Simulation summary

Within vdW-DF3-opt1, Ba2O5I (#5) is found to have an average volume per atom of 21 Å3/atom. AgHg2AlTe4 (#121) (at 6 GPa) was studied in OFR2, where its average volume per atom equals 29 Å3/atom. In2Al2N3As (#6) (-1% equibiaxial strain in (001)) was studied in r2SCAN+SOC, where its average volume per atom equals 15 Å3/atom. Within PET-OMat-S (machine-learned potential), LaCuAu2 (#139) is found to have an average volume per atom of 22 Å3/atom. RaMgBiH (P3m1) was studied in r2SCAN, where its average volume per atom equals 29 Å3/atom. VAl (#8) was studied in BEEF-vdW, where its average volume per atom equals 14 Å3/atom. Hf2InN2 (#10) was studied in r2SCAN+D3(BJ), where its average volume per atom equals 16 Å3/atom. Within HSE06+D3(BJ), ZnCdAl2Br8 (#1) is found to have an average volume per atom of 30 Å3/atom. V2GaC (R-3m) was studied in PBEsol, where its average volume per atom equals 12 Å3/atom. Within PBEsol, V4GeTe8 (#216) is found to have an average volume per atom of 24 Å3/atom. Within PET-OMAD-S (machine-learned potential), ZrAg2 (#139) is found to have an average volume per atom of 18 Å3/atom. Within r2SCAN, V3Zn6Al2Ga (#12) (at 6 GPa) is found to have an average volume per atom of 13 Å3/atom.